Computed values

Within LDA, a (001)-oriented anatase TiO$_2$/ZrO$_2$ superlattice (2 and 1 cation planes in turn, stress-free, space group C2/c, the ideal anatase cell's axes a ≤ b) (remark: the same calculation in r2SCAN+rVV10 missed its lab check; one mode may be slightly unstable) is found to have a soft-mode frequency along a of 151 cm-1, a soft-mode frequency along b of 151 cm-1, a soft-mode frequency along c of 151 cm-1, a soft-mode share of the ionic permittivity along a of 0.10, a soft-mode share of the ionic permittivity along b of 0.10 and a soft-mode share of the ionic permittivity along c of 0.11.
An In atom (bonded to 4 O; 2.57 Å from the defect) at an O vacancy (charge +2; the missing O was bonded to 2 In and 2 Zn; nearest metals Zn at 2.2 Å, In at 2.2 Å, Zn at 2.6 Å, In at 2.6 Å and Ga at 3.3 Å) in amorphous oxide with a metal composition of In:Ga:Zn = 5:1:6 was studied in LAK on r2SCAN geometries (remark: such values missed their lab check, which had only other elements; a learned potential made the glass; the sign means little, as η is near 1), where its quadrupole coupling C_Q of ¹¹⁵In equals 263 MHz.
An ordered alloy with Cd substituting for 1 of 8 Ga atoms in GaAs (space group F-43m) (neutral Ga7CdAs8 cell of symmetry F-43m, in shear on (111) along [11-2], other stresses relaxed) was studied in r2SCAN (remark: not checked against measurements; earlier instabilities weren't tested), where its ideal shear strength (first peak of the true stress) equals 5.52 GPa, its engineering shear strain at the peak stress equals 35 % and its change in the ideal shear strength from the pure host's equals -13.1 %.
An ordered monolayer of the thiol C18H38S (R-SH → RS* + H*, R = octadecyl, H* on a surface anion) on clean alpha-Al$_2$O$_3$ (0001) (2.56 molecules per nm², 1 per cell) was studied in rev-vdW-DF2 (remark: not checked against measurements), where its reaction energy per molecule (from the uncoated surface and the gas, negative if favourable) equals -2.84 eV and its reaction energy per area (from the uncoated surface and the gas, negative if favourable) equals -7.3 eV/nm².
A P atom (bonded to 3 H, and to Si of the surface) of intact adsorbed PH3 on bare Si0.5Ge0.5(100), with buckled dimers (p(2×2)) (coverage 0.82 per nm²) was studied in HSE06 ΔSCF on r2SCAN+rVV10 geometries (remark: its lab check passed, but had no case like this; one random arrangement of the alloy), where its core-level P 2p3/2 binding energy (from the vacuum level of the adsorbate-free surface, calibrated to one measured line) equals 136.84 eV.
the reaction cyclo[C(CH)CCCHCH]* → CHCCHCHCC* on Al-terminated D023-ZrAl3(110) was studied in harmonic transition-state theory on RPBE//rev-vdW-DF2, where its log10 of the forward rate constant in s⁻¹ (200 °C) equals -2.8, its log10 of the forward rate constant in s⁻¹ (300 °C) equals 0.0, its log10 of the forward rate constant in s⁻¹ (400 °C) equals 2.0 and its log10 of the backward rate constant in s⁻¹ (300 °C) equals 5.7.
The reaction OH* + MeOH → OMe* + H2O (surface group's replacement) on amorphous InGaZnO4 with 6.9 OH per nm² (1.16 nm² cell) was studied in HSE06-D3(BJ)//r2SCAN+rVV10 (remark: one patch of a glass that a learned potential made), where its calculated gap of the thin slab with its surface states (before the step) equals 3.01 eV, its highest occupied level of the slab (before the step, relative to vacuum) equals -6.69 eV, its lowest unoccupied level of the slab (before the step, relative to vacuum) equals -3.68 eV, its calculated gap of the thin slab with its surface states (at the transition state) equals 2.99 eV, its calculated gap of the thin slab with its surface states (after the step, with any gaseous product gone) equals 3.04 eV and its highest occupied level of the slab (after the step, with any gaseous product gone, relative to vacuum) equals -6.67 eV.
Within DD-PBE0 on HSE06 geometries, the F$_{\mathrm{O}}$–F$_{\mathrm{O}}$ pair in cubic Y$_2$O$_3$ (space group Ia-3) (charge -1, spin 1/2, about C1 symmetry, nucleus: Y with 4 O at 2.19 to 2.34 Å and 1 F at 2.34 Å, with the most spin) (remark: hardly checked against measurements for such a metal; the orbital term is left out, and may be large; the isotropic part lacks core polarization) is found to have an isotropic ⁸⁹Y hyperfine coupling a of -53.0 MHz and an axial ⁸⁹Y hyperfine coupling b (A∥ = a + 2b) of -2.90 MHz.
Within r2SCAN with semicore states, an O atom (bonded to 2 In, 1 Ga and 1 Zn at 1.90 to 2.39 Å) in amorphous oxide with a metal composition of In:Ga:Zn = 2:1:2 (defect-free, quenched sample 5) (remark: such values missed their lab check; a learned potential made the glass) is found to have a quadrupole coupling C_Q of ¹⁷O of -2.98 MHz.
Within binary-encounter-Bethe (BEB) theory on G0W0 levels//ωB97X-D3(BJ), gaseous SnF3I (name: trifluoroiodotin) (remark: not checked against measurements) is found to have an electron energy at the peak of the ionization cross section of 83 eV.
Within BEEF-vdW on rev-vdW-DF2 geometries, an ordered monolayer of the thiol C6H5F9S (R-SH → RS* + ½ H2, R = 1H,1H,2H,2H-perfluorohexyl) on pristine (111) facet of Rh (remark: this kind of calculation missed its lab check) is found to have a packing density with the lowest energy per molecule (out of 2.3, 2.68 and 3.22) of 3.22 molecules/nm².
Within binary-encounter-Bethe (BEB) theory on G0W0 levels//ωB97X-D3(BJ), gaseous SbO(OH) (name: hydroxooxoantimony) (remark: not checked against measurements) is found to have a total electron-impact ionization cross section at 100 eV of 7.81 Å², a total electron-impact ionization cross section at 200 eV of 6.36 Å², a total electron-impact ionization cross section at 500 eV of 3.81 Å² and a total electron-impact ionization cross section at 1000 eV of 2.33 Å².
Within r2SCAN on r2SCAN+rVV10 geometries, a C atom (in C2F3O2; bonded to 2 O and C) of reacted CF3COOH (split into C2F3O2 (on Hf) and H (on O)) on bare, unpassivated (-111) surface of the monoclinic polymorph of HfO$_2$ (coverage 0.76 per nm²) (remark: other products may be lower; less sure, as electrons probably drifted into a level that the hole pulls down) is found to have a Bader charge of C (with the core hole, counting its charge) of 0.58 e and an adsorbate's gain of Bader electrons with the core hole (which overstates the charge transfer) of 0.34.
monoclinic (P21/c) Hf0.5Zr0.5O2 with Sr on 6.25% of the cation sites and Ta on 12.5% of the cation sites (stress-free, one quasi-random Hf13Zr13Ta4Sr2O64 cell) was studied in r2SCAN+rVV10, where its effective coordination number of Ta equals 6.3, its mean bond length of Ta equals 2.035 Å, its effective coordination number of Hf equals 6.6, its mean bond length of Hf equals 2.127 Å, its effective coordination number of Zr equals 6.7 and its mean bond length of Zr equals 2.140 Å.
Within harmonic transition-state theory on r2SCAN+rVV10//rev-vdW-DF2, Ir(CH$_2$CHCH$_2$)$_3$(ads) → Ir(CH$_2$CHCH$_2$)$_2$(CH$_2$CHCH)(ads) + H(ads) on Ir(211) at a H precoverage of 5.5 nm⁻² (1.82 nm² cell) (remark: the same calculation in rev-vdW-DF2 missed its lab check on clean surfaces' barriers; the barrier may be too high, as the path starts above the reactants' lowest state; any barrier to entering the layer is left out; may be too fast, as any rise to the separated fragments isn't counted) is found to have a log10 of the reaction probability per collision from the gas (300 °C, if the layer doesn't block it) of 0.0.
an Al adatom on W(211) was studied in transition-state theory on PBEsol (remark: the same calculation in r2SCAN+rVV10 missed its lab check on barriers; the prefactor is assumed, and may be tenfold off), where its rate per path of exchange with a surface atom (25 °C) equals 2.6e-26 s⁻¹, its rate per path of exchange with a surface atom (100 °C) equals 1.2e-18 s⁻¹, its rate per path of exchange with a surface atom (250 °C) equals 7.2e-10 s⁻¹ and its rate per path of exchange with a surface atom (400 °C) equals 5.1e-05 s⁻¹.
Within optB86b-vdW on r2SCAN geometries, Os$_{\mathrm{Si}}$ in RuSi (space group Pm-3m) (rich limits set by the pure elements or spontaneous vacancies, ignoring other compounds) (remark: not checked against measurements; may not be converged with the cell's size) is found to have a solution energy (Ru-rich, Os from bulk Os) of 3.37 eV and a solution energy (Si-rich, Os from bulk Os) of 3.97 eV.
An In atom (bonded to 6 O; to 5 O without the defect; 2.31 Å from the defect) at interstitial H (charge -1; as a hydroxyl; nearest metals In at 2.3 Å, Zn at 2.4 Å, In at 2.5 Å, In at 2.7 Å and In at 2.9 Å) in amorphous oxide with a metal composition of In:Ga:Zn = 10:1:1 was studied in r2SCAN (remark: not checked against measurements; a learned potential made the glass; it may ionize in a larger cell; metals trap two of the electrons, and in HSE06 such forms are almost never as stable as charge +1; includes a lasting rearrangement of the glass; without the cell's charged background, about 0.2 eV higher per unit of positive charge; with the core hole its sign may differ), where its initial-state In 1s binding-energy shift (relative to its element's mean in the defect-free film) equals 0.31 eV and its initial-state In 1s binding-energy shift (relative to the same atom without the defect) equals 0.32 eV.
Within r2SCAN, the Al$_{\mathrm{Ga}}$–N$_{\mathrm{i}}$ pair in α-GaN (charge +2, C1 symmetry, atom: the defect's N, with 1 N and 1 Al as neighbours) is found to have a bond angle N-N-Al of 143 degrees.
The Hf$_{\mathrm{Ga}}$–V$_{\mathrm{O}}$ pair in beta-Ga$_2$O$_3$ (on the Ga site with 6 O neighbours at a mean 2.00 Å and the O site with 4 Ga neighbours at a mean 2.01 Å, net spin 1 μB at charge +2 and 0 μB at charge +1, in a metastable form at charge +2 and +1) was studied in HISS + one-dimensional multiphonon theory with HSE06 coupling (remark: one charge is never the lowest (negative U); the pair isn't bound at some charges; from an extrapolated curve; such values missed their lab check badly, and real capture can be far faster), where its direct multiphonon capture cross-section at 300 K (electron capture at charge +2) equals 7.5e-15 cm².
Within r2SCAN, V_O in a-In-Sc-O (In:Sc = 5:1) (mean over sites) (remark: a learned potential made the glass; not checked against measurements; the RPA puts such levels lower in energy; leaves out sites that trap nothing; at some sites another trap is over 1 eV lower) is found to have a transition level below conduction band (+2/0) of -0.54 eV, a transition level below conduction band (+2/0, after any downhill hop at each charge) of -0.70 eV and a transition level below conduction band (+2/0, with both charges kept at one site) of -0.26 eV.
nucleophilic cleavage of the Si–O bond of SiF$_3$–OAl(OH)$_2$(H$_2$O), a molecular model of aluminum silicate, by the F⁻ ion in water (3 further explicit waters, etchant at 1 mol/L, an alternative to the lowest path found, associative path) was studied in LC-ωPBE-D3(BJ)/SMD//B3LYP-D4 (remark: this method missed its lab check; the metal has fewer neighbors than in many solids, so may react far more easily than its film; the metal may hold too few waters; forms with a further bridge, which can be much lower, were left out), where its Gibbs energy barrier at 25 °C (largest rise from the reactants or any minimum reached first) equals 41.5 kJ/mol.
Within CCSD(T)//ωB97X-D3(BJ), the gas-phase silylation VOCl3 + Si2Cl6 → VO(SiCl3)Cl2 + SiCl4 (remark: not checked against measurements; a species has a lower, rearranged form) is found to have a reaction enthalpy at 298 K of 9.6 kJ/mol.
Within BEEF-vdW on rev-vdW-DF2 geometries, an ordered monolayer of the thiol C10H5F17S (R-SH → RS* + ½ H2, R = 1H,1H,2H,2H-perfluorodecyl) on pristine (111) facet of Ni (remark: not checked against measurements; a small difference, which magnifies errors) is found to have a reaction energy per added molecule (on going from 2.40 to 2.75 per nm², negative if favourable) of -2.3 eV and a reaction energy per added molecule (on going from 2.75 to 3.21 per nm², negative if favourable) of -2.1 eV.
The reaction Ti* + SnCl4(g) → [1 Sn in Ti's place]* + TiCl4(g) at a top Ti atom (originally bonded to 5 O) on bare anatase TiO2(101) (1.55 nm² cell) was studied in rev-vdW-DF2//r2SCAN+rVV10 (remark: not checked against measurements), where its reaction energy of the conversion equals 1.66 eV.
Within optB88-vdW//rev-vdW-DF2, the reaction Ru(cymene)(chd)* → Ru(cyclo[CH2CHCHCHCHCH])(cymene)* + H* on Ru(0001) precovered with 7.5 O per nm² (1.59 nm² cell, chd: 1,3-cyclohexadiene, cymene: p-cymene) (remark: the same calculation in rev-vdW-DF2 missed its lab check on clean surfaces' barriers; includes a transfer of charge that depends on the cell, and is probably overstated) is found to have an activation barrier from the adsorbed reactant of 0.71 eV.
Within r2SCAN+rVV10, a C atom (in a molecule with no bond to the surface; bonded to 3 H and O) of intact adsorbed Hf(MeCp)2Me(OMe) on α-cristobalite SiO$_2$(101) slab terminated by 2.4 Me3SiO and 2.4 OH groups per nm² of surface (coverage 0.61 per nm²) (remark: one of several forms of this termination) is found to have a bond length C-H of 1.10 Å, a bond length C-O of 1.39 Å and a height above the adsorbate-free surface's top heavy atom of -0.9 Å.
Within rev-vdW-DF2, a parallel bilayer of MgBr2 on GaSe midway between AbbA BcA and AbbA CaB stacking (sites lettered from the bottom, anions in capitals, strained to a common lattice) (remark: not checked against measurements; sensitive to the choice of valence shells) is found to have an energy relative to AbbA BcA stacking of 11.86 meV per unit cell and an interlayer spacing between the facing atomic planes of 3.374 Å.
Within G0W0@ωB97X-D3(BJ)//ωB97X-D3(BJ), gaseous Mo(iPr)F5 (name: pentafluoro(isopropyl)molybdenum) (remark: not checked against measurements) is found to have a binding energy of occupied level 7 (counted from the highest, with levels of like energy grouped) of 15.0 eV, a binding energy of occupied level 8 (counted from the highest, with levels of like energy grouped) of 15.0 eV, a binding energy of occupied level 9 (counted from the highest, with levels of like energy grouped) of 15.4 eV, a binding energy of occupied level 10 (counted from the highest, with levels of like energy grouped) of 15.7 eV, a binding energy of occupied level 11 (counted from the highest, with levels of like energy grouped) of 15.8 eV and a binding energy of occupied level 12 (counted from the highest, with levels of like energy grouped) of 16.2 eV.
Within B2GP-PLYP-D3(BJ)//ωB97X-D3(BJ), the gas-phase dissociative ionization e⁻ + NbO(OH)(OiPr)2 → NbO(OH)(OiPr)⁺ + OiPr + 2 e⁻ (remark: not checked against measurements) is found to have a thermochemical threshold energy at 0 K of 11.94 eV.
An O atom (bonded to 2 Ga and 1 Zn; 2.81 Å from the defect) at interstitial H (charge -1; as H on metal; nearest metals Ga at 1.5 Å, Ga at 2.5 Å, Ga at 2.8 Å, Ga at 3.0 Å and Ga at 3.1 Å) in amorphous Ga-Zn oxide (Ga:Zn = 2:1) was studied in r2SCAN (remark: not checked against measurements; a learned potential made the glass; usually not the lowest form at this charge; without the cell's charged background, about 0.2 eV higher per unit of positive charge; with the core hole its sign may differ), where its initial-state O 1s binding-energy shift (relative to its element's mean in the defect-free film) equals -0.25 eV and its initial-state O 1s binding-energy shift (relative to the same atom without the defect) equals 0.02 eV.
Within r2SCAN, HfC (space group Fm-3m) is found to have a Bader charge of Hf (on the site beside 6 C) of 2.01 e and a Bader charge of C (on the site beside 6 Hf) of -2.01 e.